Simulation summary

crystal & symmetry & system & functional & result \\
\hline
(010) V11Cr surface & Cmmm, orthorhombic & film thickness 18.8 Å & SOGGA & work function 4.83 eV \\
MgCu2SiSTe3 & Cm, monoclinic & - & PET-OMAD-S+D3(BJ) (machine-learned potential) & volume 23.8 Å³/atom \\